First-principles data

Compound & Space group & System & Functional & Remark & Integrated spin density summed over all Cl sites [electrons] & Integrated spin density summed over all H sites [electrons] & Integrated spin density summed over all O sites [electrons] & Integrated spin density summed over all Zr sites [electrons] \\
\hline
monoclinic ZrO2 & P21/c & Cl on O's site next to interstitial H, charge +1, spin 1/2, on the O site with 3 Zr at a mean 2.09 Å, about C1 symmetry & r2SCAN on HSE06 geometries & this charge is never the stable one & 0.02 & 0.03 & 0.26 & 0.69 \\